- Hf2Ni4ZnIn, (10-10) surface slab, roughly 7 Å in thickness, outermost Ni sites occupied by Pd: hybrid DFT (HSE06) mean density of states in a window of roughly ±0.2 eV centred on EF 0.380 states/eV per atom
- NaO2Cl(010) slab [C2/c, No. 15], 12.9 Å thick film: DFT (r2SCAN) E_vac − E_VBM 4.53 eV
- HfTi2NbN4 [P4mm, No. 99], neutral Ti-on-Nb antisite, 32-atom host supercell: r2SCAN+SOC mean density of states in a window of roughly ±0.4 eV centred on EF 0.411 states/eV per atom
- UAgCu4 [F-43m, No. 216], Zr dopant on a U site, 1 of 4 replaced: DFT (r2SCAN) (remark: not the ground state; doubtful: the cells may be in different spin or electronic states, so their differences needn't come from the stated change) energy of substitution -1.88 eV
- Ti2HfIr2CoAl2 [P-4m2, No. 115]: DFT (LDA) mean density of states in a window of roughly ±0.4 eV centred on EF 0.761 states/eV per atom
- CaF2 [Pnma], Ba substituting for Ca, 12.5% Ba: hybrid DFT (HSE06) theoretical widest DOS gap near the Fermi level EF 9.416 eV, theoretical highest occupied to lowest unoccupied eigenvalue gap 9.416 eV [lab value: undoped CaF2 (Fm-3m): band gap 11.8 eV (indirect)]
- BaZnSn2 [Cmcm, No. 63]: hybrid DFT (HSE06) theoretical energy gap 0.00 eV
- La2Au4GaSi3 [C222, No. 21]: HSE12s mean density of states in a window of roughly ±0.4 eV centred on EF 0.297 states/eV per atom